compound	symmetry	case	functional	mean atomic volume [A^3/atom]
Ga3 In3 S2 Se4	Cm	-1% uniaxial strain along [100]	rev-vdW-DF2	26.3
ZrSnSe4	I-4	+3% biaxial strain in the (110) plane	PBEsol	31.2
BaAl2TiO6	P4/mmm	-	PBE	10.5
Ga4 O4 Se1 Te1	Cmmm	-	SevenNet-l3i5 (machine-learned potential)	13.5
Hg1 Se2 Zn1	P3m1	-	Stillinger-Weber (force field)	25.3
Fe1 Ni1 Te2	P-3m1	-2.4% biaxial strain in the (11-20) plane	PBE	18.0
Mg2CdWTe6	I4/m	-	PET-OMAD-S (machine-learned potential)	29.3
Ge1 Si11	Cm	-0.8% biaxial strain in the (001) plane	MACE-MPA-0 (machine-learned potential)	20.6
ZnSiN<sub>2</sub> (zinc silicon nitride)	P3m1	at 4.5 GPa	AM05	10.2
ZnTaO3	Pm-3m	-	SCAN	12.3
Ga2 In1 O6 Y1	P-3m1	-	PBEsol	11.9
CsCNO	Pnma	-	PBEsol	23.5
Ba3ZrTi2O9	P4mm	-	MACE-MPA-0 (machine-learned potential)	14.0
C1 Ge3	P2<sub>1</sub>/m	-	GFN1-xTB (tight binding)	18.6
HfZrCl8	P2	-	PBE+D3(BJ)	27.4
S3 Se2 Te3 W4	Pm	+3% biaxial strain in the (001) plane	rev-vdW-DF2	23.5